DFT results

Within r²SCAN+rVV10, MeOH adsorbed on α-cristobalite SiO2(101) with 4.9 Si-H per nm² (coverage 0.61 per nm², intact) is found to have a shortest H···O hydrogen-bond distance in O-H···O, adsorbate as donor of 2.23 angstrom, a largest change in C-H bond length on adsorption of 0.007 angstrom, a largest change in O-H bond length on adsorption of 0.003 angstrom and a largest change in C-O bond length on adsorption of 0.000 angstrom.

EtOH adsorbed on fluorinated rutile GeO2(110), with 5.6 terminal F and 5.6 bridging F per nm² (coverage 0.93 × 10¹⁴ cm⁻², molecular state) was studied in r²SCAN+rVV10 (remark: the gap nearly closes, so it's sensitive to the cell and method), where its closest H···F hydrogen-bonding contact, adsorbate O-H as donor equals 2.12 angstrom.

the O3 adsorption complex on OH-covered amorphous Ta2O5, with 4.7 OH groups/nm² (coverage 0.79 × 10¹⁴ cm⁻², molecular state) was studied in r²SCAN+rVV10 (remark: the gap nearly closes, so it's sensitive to the cell and method; one small patch, and a learned potential made the glass; the surface is metastable, as it has a lower form), where its shortest hydrogen bond donated by surface O-H groups, H···O distance equals 1.97 angstrom and its maximum adsorption-induced O–O bond length change equals 0.006 angstrom.